Computed values

Calculations on Au2EuP2Sr in Imm2, #44 with PET-OMat-S (machine-learned potential) yield a G_Hill of 33.45 GPa, a Young's modulus E in the Hill approximation of 86.09 GPa, a ν_VRH of 0.287, a polycrystalline longitudinal elastic wave velocity v_l of 3.656 km s⁻¹, a transverse sound velocity v_t of the polycrystalline aggregate of 1.998 km s⁻¹ and an elastic Debye temperature θ_D of 233.4 K.
Calculations on TiAgCu4 in F-43m with EAM (force field) yield a G_Hill of 46.93 GPa, a Young's modulus E in the Hill approximation of 123.8 GPa, a C11 of 158.3 GPa, a C12 of 91.20 GPa, a C44 of 58.76 GPa and a ν_VRH of 0.318.
With PET-OMat-S (machine-learned potential), we obtain for CCrNZr in R3m, #160 (remark: not the ground state) a G_Hill of 134.2 GPa, a Young's modulus E in the Hill approximation of 337.4 GPa, a C11 of 425.9 GPa, a C12 of 150.2 GPa, a C13 of 142.4 GPa and a C33 of 367.9 GPa.
With PET-OMAD-S (machine-learned potential), we obtain for CdP2 in I4122, #98 a G_Hill of 26.88 GPa, a Young's modulus E in the Hill approximation of 68.61 GPa, a C11 of 60.61 GPa, a C12 of 41.03 GPa, a C13 of 41.23 GPa and a C33 of 106.3 GPa.
Calculations on I6K3Y in R-3, #148 with PET-OMat-S (machine-learned potential) yield a G_Hill of 6.26 GPa, a Young's modulus E in the Hill approximation of 15.25 GPa, a C11 of 14.86 GPa, a C12 of 5.87 GPa, a C13 of 5.20 GPa and a C33 of 19.52 GPa.
Calculations on AgAuGa2Te4 in P1, #1 with PBEsol yield a G_Hill of 12.77 GPa, a Young's modulus E in the Hill approximation of 32.50 GPa, a ν_VRH of 0.273, a polycrystalline longitudinal elastic wave velocity v_l of 2.396 km s⁻¹, a transverse sound velocity v_t of the polycrystalline aggregate of 1.339 km s⁻¹ and an elastic Debye temperature θ_D of 146.4 K.
Calculations on Al2Cd3InY6 in Immm, #71 with PET-OMat-S (machine-learned potential) yield a G_Hill of 29.84 GPa, a Young's modulus E in the Hill approximation of 76.48 GPa, a ν_VRH of 0.282, a polycrystalline longitudinal elastic wave velocity v_l of 4.165 km s⁻¹, a transverse sound velocity v_t of the polycrystalline aggregate of 2.296 km s⁻¹ and an elastic Debye temperature θ_D of 259.1 K.
With GFN1-xTB (tight binding), we obtain for As2In5P3 in Imm2, #44 a G_Hill of 20.68 GPa, a Young's modulus E in the Hill approximation of 55.78 GPa, a ν_VRH of 0.348, an estimated Vickers hardness (empirical correlation) of 3.123 GPa, a polycrystalline longitudinal elastic wave velocity v_l of 4.215 km s⁻¹ and a transverse sound velocity v_t of the polycrystalline aggregate of 2.033 km s⁻¹.
Calculations on Bi3S12Sb3Sc2 in R3, #146 with SevenNet-l3i5 (machine-learned potential) yield a G_Hill of 12.05 GPa, a Young's modulus E in the Hill approximation of 32.20 GPa, a max. Γ phonon freq. (computed cell) of 325.0 1/cm, an energy relative to the composition-weighted average of ScBi3S6 and ScSb3S6 in their R-3 forms of 2.736 meV/atom, a ν_VRH of 0.336 and a polycrystalline longitudinal elastic wave velocity v_l of 3.273 km s⁻¹.
With PET-OMAD-S (machine-learned potential), we obtain for InGa3As3N in Pm a G_Hill of 40.37 GPa, a Young's modulus E in the Hill approximation of 102.7 GPa, a max. Γ phonon freq. (computed cell) of 542.1 1/cm, an energy relative to the composition-weighted average of InGa3As4 and InGa3N4 in their Pm forms of 81.14 meV/atom, a ν_VRH of 0.272 and an estimated Vickers hardness (empirical correlation) of 6.097 GPa.
Calculations on AgCdCl3 in C2/m with PBEsol yield a G_Hill of 8.16 GPa, a Young's modulus E in the Hill approximation of 22.18 GPa, a ν_VRH of 0.360, a polycrystalline longitudinal elastic wave velocity v_l of 2.869 km s⁻¹, a transverse sound velocity v_t of the polycrystalline aggregate of 1.343 km s⁻¹ and an elastic Debye temperature θ_D of 156.1 K.
With PET-OMat-S (machine-learned potential), we obtain for IrSrZn in Imma, #74 a G_Hill of 30.87 GPa, a Young's modulus E in the Hill approximation of 82.62 GPa, a ν_VRH of 0.338, a polycrystalline longitudinal elastic wave velocity v_l of 3.640 km s⁻¹, a transverse sound velocity v_t of the polycrystalline aggregate of 1.800 km s⁻¹ and an elastic Debye temperature θ_D of 221.4 K.
Calculations on InZn3Zr4 in P4/mmm, #123 with SevenNet-0 (machine-learned potential) yield a G_Hill of 19.81 GPa, a Young's modulus E in the Hill approximation of 55.33 GPa, a C11 of 122.3 GPa, a C12 of 60.33 GPa, a C13 of 85.10 GPa and a C33 of 96.86 GPa.
With SevenNet-0 (machine-learned potential), we obtain for Ir2RhSc in P4/mmm, #123 a G_Hill of 48.87 GPa, a Young's modulus E in the Hill approximation of 135.4 GPa, a C11 of 231.3 GPa, a C12 of 196.3 GPa, a C13 of 163.5 GPa and a C33 of 270.1 GPa.
With PET-MAD-S 1.6 (machine-learned potential), we obtain for Ge3Hf4SiZr4 in I4mm, #107 a G_Hill of 43.43 GPa, a Young's modulus E in the Hill approximation of 115.5 GPa, a C11 of 198.6 GPa, a C12 of 45.21 GPa, a C13 of 75.16 GPa and a C33 of 235.3 GPa.
Calculations on ZrTaC in R3m with SevenNet-l3i5 (machine-learned potential) yield a G_Hill of 59.16 GPa, a Young's modulus E in the Hill approximation of 159.2 GPa, a C11 of 284.7 GPa, a C12 of 127.1 GPa, a C13 of 117.0 GPa and a C33 of 257.9 GPa.